DFT results

We ran DFT (r2SCAN) on 4H-SiC with an amorphous Ca2Sc2O5 overlayer (remark: a learned potential made the glass) and found that its insulator density is 3.12 g/cm^3 and its electronic dielectric constant of the gate insulator is 3.50. When MgBe2N2(0001) on InSb(111)A is calculated with r²SCAN+rVV10, the work of separation W_sep is 0.483 J/m², the d_min (film–substrate) is 2.72 Å and the interface dipole (ID) is -0.545 eV. We ran r²SCAN+rVV10 with HSE06 band edges on YScO3(100) deposited on YFeO3(100) and found that its ΔEv (YScO3 relative to YFeO3) is -0.662 eV and its ΔEc (YScO3 relative to YFeO3) is 2.01 eV. When RbDyO2(0001) on InGaSb2(112) [zincblende (110)] is calculated with r²SCAN+rVV10, the work of separation W_sep is 0.289 J/m², the d_min (film–substrate) is 3.70 Å and the interface dipole (ID) is -2.37 eV. When I4/mmm HfH2(101) on R-3m Sb(0001) is calculated with r²SCAN+rVV10, the work of separation W_sep is 0.832 J/m², the d_min (film–substrate) is 2.50 Å and the contact potential difference is -0.456 eV. When CaCrO4 (space group I41/amd) is calculated with r²SCAN+rVV10, the bulk elastic modulus is 85 GPa. When CaCrO4 (I41/amd) is measured, the bulk modulus is 103.7 GPa. When monolayer SnSe2 stacked on monolayer HfNI is calculated with HSE06 with r²SCAN's spin-orbit shift, the theoretical band gap Eg of HfNI is 1.37 eV and the theoretical band gap Eg of SnSe2 is 1.45 eV. When Bi3Se4(0001) on hexagonal MoTe2(0001) is calculated with r²SCAN+rVV10 (remark: this method failed a lab check: work of separation), the work of separation W_sep is 0.260 J/m².